crystal  symmetry  method  remark  result
Cu2Tl3F7  I4/mmm  DFT (r2SCAN)  -  N(EF) including spin-orbit coupling 0.15 per eV per atom
Hg2Fr2F7  C2/m  DFT (r2SCAN)  -  N(EF) including spin-orbit coupling 0.28 per eV per atom
SnPtMgCa  Cmc21  DFT (r2SCAN)  -  N(EF) including spin-orbit coupling 0.37 per eV per atom
Au6InSb  I4/mmm  DFT (r2SCAN)  -  N(EF) including spin-orbit coupling 0.28 per eV per atom
Na4Ce3PaSe8  R-3m  r²SCAN+rVV10  -  N(EF) including spin-orbit coupling 0.61 per eV per atom
PaMnNSe2  P4/nmm  DFT (r2SCAN)  -  N(EF) including spin-orbit coupling 0.17 per eV per atom
Zn2ZrHf3  P4/mmm  DFT (r2SCAN)  -  N(EF) including spin-orbit coupling 0.70 per eV per atom; cohesive energy Ec including the spin-orbit interaction 4.58 eV/atom
TiHf3As2P2  P3m1  DFT (r2SCAN)  -  N(EF) including spin-orbit coupling 0.27 per eV per atom
MoSb2  C2/m  DFT (r2SCAN)  -  N(EF) including spin-orbit coupling 0.32 per eV per atom
Sr2ErReO6  Fm-3m  DFT (r2SCAN)  4f levels left out  N(EF) including spin-orbit coupling 0.21 per eV per atom
RhPdPtSn  F-43m  DFT (r2SCAN)  -  N(EF) including spin-orbit coupling 0.37 per eV per atom
ZnIrFe  Cmcm  DFT (r2SCAN)  -  N(EF) including spin-orbit coupling 0.49 per eV per atom; cohesive energy Ec including the spin-orbit interaction 4.33 eV/atom